- hydroxylated wz-ZnO(0001) (5.6 μ-OH nm⁻²), surface O atom (bonded to H and 2 Zn; accepting an H bond from O; 0.1 Å above the adsorbate-free surface's top heavy atom) beside the adsorbed product of the step O-H* + Ta(NMe2)5 → O-Ta(NMe2)4* + HNMe2, at a coverage of 0.92/nm²: r²SCAN ΔSCF on r²SCAN+rVV10 geometries (remark: its lab check passed, but had no case like this; the slab has an unscreened polarization field; the product may have lower forms) final-state (screening) part of the O 1s shift (relative to the substrate's own line) 0.93 eV